Crystal	Symmetry	System	Theory	Remark	Mean atomic volume [Å3/atom]
ordered Sn0.6Si0.4	R3m	+0.8% strain applied along the [11-20] axis	PBEsol	-	28.6
Au6Sn5	C2/c	-	HSE06	-	22.5
MoPd8	I4/mmm	(001) biaxial strain, ε = -0.75%	r2SCAN	-	14.8
rubidium lithium molybdate	P31c	(0001) biaxial strain, ε = -0.5%	MACE-MPA-0+D3(BJ) (machine-learned potential)	-	18.2
HgZnSeTe	Pmn2_1	+0.5% strain applied along the [100] axis	r2SCAN	-	28.6
Sn3Se2Te	P2/m	-	PBEsol	-	27.9
Pb3SnS2Se2	Pmm2	+1% strain applied along the [100] axis	PET-OMAD-S (machine-learned potential)	-	26.6
CuAu5	C2/m	-	PBEsol	-	16.1
SrPtGa2Pb	I4mm	at 10 GPa	SevenNet-l3i5 (machine-learned potential)	doubtful: it relaxed to a cell whose proportions differ from the given one's by over 8%	21.5
TaPtS3Se	P3m1	-	r2SCAN+rVV10	-	20.1
KrF3	P2_1/c	at 1.5 GPa	PET-MAD-S 1.6+D3(BJ) (machine-learned potential)	-	15.3
Y2AuPd3	P4mm	+1% strain applied along the [100] axis	HSE06	-	19.7
Sr2SiGeH12	R-3m	(0001) biaxial strain, ε = +1.2%	PBEsol	-	9.9
ordered Li3As0.5P0.5	P-6m2	-	r2SCAN	-	15.5
TiNiAl2	P4/mmm	-	r2SCAN	-	13.8
In3Ga3PSb5	Pmm2	-	PET-MAD-S 1.6 (machine-learned potential)	doubtful: it relaxed to a cell whose proportions differ from the given one's by over 8%	24.7